Calculated properties

r2SCAN+rVV10 gives a slab model of the monoclinic ZrO2 (110) surface (P21/c, free-standing, 8 cation layers) (ε∥ = +3% (biaxial), no surface passivation) (remark: not checked against measurements) a mean cation Bader charge in cation layer 1 (counted from the surface, mean of both faces) of 2.60 e, a mean cation Bader charge in cation layer 2 (counted from the surface, mean of both faces) of 2.65 e, a mean cation Bader charge in cation layer 3 (counted from the surface, mean of both faces) of 2.67 e and a mean cation Bader charge in cation layer 4 (counted from the surface, mean of both faces) of 2.67 e.
r2SCAN+rVV10 gives a free-standing (100) slab of tetragonal (P42/nmc) HfO2 with 8 cation layers (hkl for a 3.6 × 3.6 × 5.2 Å cell, surface substitution of 1 × (2 N for 3 O) per 37 Å² cell per side) (remark: not checked against measurements; it may have no barrier to the lower form; only metastable) a mean cation Bader charge in cation layer 1 (counted from the surface, mean of both faces) of 2.47 e, a mean cation Bader charge in cation layer 2 (counted from the surface, mean of both faces) of 2.54 e, a mean cation Bader charge in cation layer 3 (counted from the surface, mean of both faces) of 2.65 e and a mean cation Bader charge in cation layer 4 (counted from the surface, mean of both faces) of 2.67 e.
r2SCAN+rVV10 predicts that a free-standing (001) slab of tetragonal (P42/nmc) Hf0.5Zr0.5O2 with 6 cation layers (indices in the a, b, c = 3.6, 3.6, 5.2 Å setting, Hf/Zr alternating plane by plane, after adsorption of 1 NH3 per side per 26 Å² cell) (remark: not checked against measurements; the film left that phase as it relaxed, and what it became depends on the search) has a mean cation Bader charge in cation layer 1 (counted from the surface, mean of both faces) of 2.60 e, a mean cation Bader charge in cation layer 2 (counted from the surface, mean of both faces) of 2.66 e and a mean cation Bader charge in cation layer 3 (counted from the surface, mean of both faces) of 2.66 e.